Computed values

rev-vdW-DF2 gives the band of the O-H stretch of weakly hydrogen-bonded OH bonded to two Al (3 modes per cell) at the reacting site after the step O-H* + HfI4 → O-HfI3* + HI on hydroxylated α-Al₂O₃(0001) surface with 15.3 bridging OH groups per nm² (cell covering 1.4 square nanometres) (remark: not checked against measurements; the product may have lower forms) an absolute IR intensity A per cell (E-field perpendicular to the surface) of 140 km/mol.
r2SCAN gives Bi on Si's site in MoSi2 (space group I4/mmm) (remark: not checked against measurements; may not be converged with the cell's size) a heat of solution of bismuth (references: bulk Bi and bulk Si) of 4.10 eV.
HSE06 on r²SCAN+rVV10 geometries gives antipolar orthorhombic (Pbca) HfO2 with Y on 6.25% of the cation sites and H on 3.12% of the anion sites (stress-free, one quasi-random Hf30Y2O62H2 cell) (remark: not checked against measurements) a HOMO energy relative to the polar Pca2_1 phase, anion-aligned of -0.09 eV and a CBM position referenced to the CBM of the polar Pca21 phase, using anion alignment of -0.16 eV.
rev-vdW-DF2 predicts that an ordered monolayer of the carboxylic acid C12H24O2 (R-COOH → RCOO* + H*, R = undecyl, H* on a surface anion) on pristine (1̄11) facet of monoclinic-phase ZrO₂ (coverage 2.25 molecules nm⁻², 1 per surface cell) (remark: this kind of calculation missed its lab check; such tilts were far too large) has a tail tilt angle θ from the surface normal of 68 degrees.
HSE06 predicts that a nearest-neighbor Nb_Hf–In_Hf pair in monoclinic HfO₂ (space group P2₁/c) (net magnetization 0 μB (q = 0), 1 μB (q = -1)) has a trap level Et − Ev (0/-) of 4.01 eV and a trap depth Ec − Et (0/-) of 1.71 eV.
binary-encounter-Bethe (BEB) theory on G0W0 levels//ωB97X-D3(BJ) gives gaseous CFClBrI (name: bromochlorofluoroiodomethane) (remark: not checked against measurements) an electron-impact total ionization cross section (TICS) at 12 eV of 0.771 Å², an electron-impact total ionization cross section (TICS) at 15 eV of 2.99 Å², an electron-impact total ionization cross section (TICS) at 20 eV of 6.46 Å², an electron-impact total ionization cross section (TICS) at 30 eV of 11.1 Å², an electron-impact total ionization cross section (TICS) at 50 eV of 14.6 Å² and an electron-impact total ionization cross section (TICS) at 70 eV of 15.1 Å².
HSE06//r²SCAN+rVV10 gives Pb/GaN(101̄0) (single adatom, bare surface) (remark: the same calculation in r2SCAN+rVV10 missed its lab check on barriers; assumes that the spin changes freely along the path) a lowest hopping diffusion barrier of 0.525 eV and an adatom migration barrier for hopping in the second most favourable direction of 1.260 eV.
rev-vdW-DF2 predicts that the decomposition of surface-bound SiCl₄ to surface-bound SiCl₃ and Cl on Si-terminated MnP-type RhSi(011) (b < a < c) bearing a Rh precoverage of 20.2 per nm² (1.58 nm² of surface per periodic cell) (remark: this method missed its lab check on clean surfaces' barriers; the saddle is mainly another motion than the bond's breaking) has an Ea from the adsorbed reactant of 0.14 eV and a saddle-point energy with respect to the gaseous reactant of -0.68 eV.